DFT results

crystal; space group; case; functional; remark; result
Cr5S9; R-3m; -; DFT-r2SCAN; the magnetic order is undecided; "maximum local moment m_max 2.60 Bohr magnetons; magnetization 0.43 T; magnitude of the spin polarisation P at the Fermi energy 80 %; lowest energy among non-FM spin configurations, referenced to FM -1 meV per magnetic atom"
zinc pyroarsenate (Zn2As2O7); P2_1/c; -; DFT-r2SCAN; -; formation energy from the elements -1.4 eV atom⁻¹
NaCuO2; C2/m; -; r²SCAN+U+rVV10; -; compression modulus 84 GPa
Na2RhF6; P-31m; -; DFT-r2SCAN; -; V/N 13 Å³ per atom
Mo2NiB4; Immm; -; DFT-r2SCAN; -; "G 115 GPa; Young modulus 305 GPa"
CuCrO4; P21; -; r²SCAN+U+rVV10; -; formation energy from the elements -1.3 eV atom⁻¹
Cu3ZnAlSnO6; C2; -; DFT-HSE06; -; "theoretical smallest direct gap 2.39 eV; theoretical band gap including spin-orbit coupling 2.36 eV"
Ir2Te3; R-3c; -; DFT-r2SCAN; -; formation energy from the elements -0.3 eV atom⁻¹
Mn5Ge; Cmmm; -; DFT-r2SCAN; -; compression modulus 72 GPa
silver niobium oxide (AgNbO3); P2_1/c; -; DFT-r2SCAN; -; "G 39 GPa; Young modulus 105 GPa"
Zr3AlN; Cmcm; -; DFT-r2SCAN; -; theoretical energy band gap 0.0 eV
V3O7; P4/nmm; (110) surface; DFT-r2SCAN; -; surface energy σ 0.4 J/m2
CaGaTaO5; C2/c; (001) surface plane, against: SiC; band alignment (HSE06, as a correction to r²SCAN); about 0.8 eV less on a face of like energy; CBO with respect to cubic SiC (HSE06) 1.97 eV
MgNbO3; R3c; (0001) surface plane; DFT-r2SCAN; -; surface energy σ 1.1 J/m2
scandium(II) fluoride (ScF2); P2_1/c; -; DFT-r2SCAN; -; compression modulus 47 GPa
SrLa15Ni8O32; Cm; -; r²SCAN+U; the magnetic order is undecided; magnetic moment 0.1 Bohr magnetons per atom
Tl15Sr16AuBr32Cl16; Cmm2; -; r²SCAN+rVV10; -; "G 9 GPa; Young modulus 24 GPa"
CsTlZnB2O5; P1; -; DFT-r2SCAN; -; V/N 17 Å³ per atom
Fe2Cr3O12; P-1; -; r²SCAN+U; -; "G 33 GPa; Young modulus 84 GPa"
AgCuMgSiTe4; I-4; -; r²SCAN+rVV10; -; "G 18 GPa; Young modulus 48 GPa"
Ta3In2C2; P63/mmc; -; DFT-r2SCAN; -; "crystallographic density D_x 12.16 g cm⁻³; cohesive energy (E_coh) 6.74 eV atom⁻¹; DOS at E_F 0.29 per eV per atom"
Ti4In2C3; P-3m1; -; a learned potential, on slabs that it relaxed and DFT didn't; -; "weighted surface energy ⟨γ⟩ from the Wulff construction (slabs optimised with an ML potential, not with DFT) 1.23 J/m2; area fraction of the dominant facet family in the Wulff shape (MLIP-relaxed slabs, no DFT relaxation) 49 %; equilibrium crystal shape (ECS) flatness (slabs relaxed by ML potential, not DFT) 2.4; equilibrium morphology elongation (slabs optimised with an ML potential, not with DFT) 1; sphericity Ψ of the Wulff construction from slabs optimized with a machine-learned interatomic potential and not with DFT 0.76"
NiIrGe3; Pnma; -; DFT-r2SCAN; -; magnetic moment 0.0 Bohr magnetons per atom
K3Yb(OH)6; C2/c; -; DFT-r2SCAN; the magnetic order is undecided; "maximum local moment m_max 0.93 Bohr magnetons; magnetization 0.06 T; lowest energy among non-FM spin configurations, referenced to FM 0.0 meV per magnetic atom"
Ti2Ta2O9; C2/c; (31-1) surface; DFT-r2SCAN; -; surface energy σ 1.1 J/m2
LiGdZn6Ni8(CN)32; P222; -; DFT-HSE06; -; theoretical energy band gap 4.3 eV
PaIrSn; F-43m; -; DFT-r2SCAN; -; theoretical energy band gap 0.2 eV
KPd4Pt4Si8; P4; -; DFT-r2SCAN; -; compression modulus 124 GPa
ordered SiTe0.25Se1.75; P2; -; DFT-HSE06; -; "theoretical smallest direct gap 2.95 eV; theoretical band gap including spin-orbit coupling 2.84 eV"
LaAl4; Imma; -; DFT-r2SCAN; -; V/N 21 Å³ per atom
VWMnFe3Al2; R3m; (11-20) surface, no spin; DFT-r2SCAN; -; vacuum work function 4.8 eV
SrLaAlGeO6; I-4; -; DFT-r2SCAN; -; magnetic moment 0.0 Bohr magnetons per atom